Calculated properties

## CoGaBrCl4 [P-1]
r2SCAN+U+rVV10 results
convex hull distance ΔE_hull: 50 meV per atom
mass per unit volume: 3.15 g/cm³

## Ni2Ge [P-1]
DFT (r2SCAN) results
Ni 3d partial density of states at the Fermi level per eV per Ni atom: 0.39
Ge 4s partial density of states at the Fermi level per eV per Ge atom: 0.061
Ge 4p partial density of states at the Fermi level per eV per Ge atom: 0.18

## Sc5CoAu4 [P4/mmm]
DFT (r2SCAN) results
net magnetization: 0.0 Bohr magnetons per atom

## KAgSO4 [P31c]
DFT (r2SCAN) results
electron density-of-states effective mass: 0.60 m_e
conduction band effective density of states N_c at 300 K: 1.2e+19 cm⁻³
energy difference between the first and second conduction bands: 0.92 eV
hole effective mass m_p*: 3.0 m_e
hole density-of-states effective mass: 12 m_e
N_v at 300 K: 1e+21 cm⁻³

## Zr2FeNiSb2 [R3m], 57Fe Mössbauer resonance
DFT (r2SCAN) results
isomer shift at Fe nuclei relative to bcc Fe: 0.13 mm/s
quadrupole splitting ΔE_Q of Fe: 0.23 mm/s
principal component of the electric field gradient at the iron site: 1.38 ×10²¹ V/m²
Fe quadrupolar asymmetry parameter η_Q: 0.00

## Sr3Pd2Ag4 [C2/m]
DFT (r2SCAN) results
remark: metallic, and in good metals electrons carry most of the heat
Pugh's ratio B/G: 2.68
v_l: 3.30 km s⁻¹
transverse elastic wave velocity v_t: 1.65 km s⁻¹
average sound velocity: 1.85 km s⁻¹
Θ_D: 187 K
minimum lattice thermal conductivity κ_min: 0.43 W/(m·K)

## Sr2CdUO6 [P21/c]
DFT (r2SCAN) results
calculated lowest direct energy gap with spin–orbit effects: 1.90 eV

## C6H8AgN3O2 [P21]
r2SCAN+rVV10 results
m_e*[010]: 1.8 m_e
effective electron mass at 4° to the a direction: 3.2 m_e
m_e* at 4° from the ab-plane normal: 25 m_e

## YNi2Al3 [P6/mmm]
DFT (r2SCAN) results
real part of the dielectric function at 633 nm: 3.2
ε_2 at 633 nm: 14

## Rb2ReBr4F2 [C2/m]
r2SCAN+rVV10 shifted to the HSE06 gap results
long-wavelength refractive index: 1.81
optical permittivity ε_opt: 3.29
real refractive index (589 nm): 1.87
long-wavelength birefringence: 0.209
optical anisotropy Δn (589 nm): 0.253
Abbe value: 18

## NaCdInCl4 [P21/m]
r2SCAN+rVV10 results
formation energy from the elements: -1.4 eV atom⁻¹

## FePt12Al3 [P4/mmm]
DFT (r2SCAN) results
bulk modulus: 249 GPa

## FrNiP3O9 [R32]
r2SCAN+U results
abs(m_spin) on Ni (SOC): 1.75 Bohr magnetons

## MgV2O2F6 [P1]
r2SCAN+U results
calculated band gap: 1.2 eV

## WRh2Pd4 [C2/m]
DFT (r2SCAN) results
V/N: 15 Å3/atom

## LiTl3U2S6 [C2/m]
r2SCAN+rVV10 results
N(E_F): 0.18 per eV per atom